Task: estimate the GFN1-xTB (tight binding) result for Sn3Ge2 (#44) (uniaxial strain ε = -1.5% along [001]).
Answer: cell volume per atom 28.7 Å³ per atom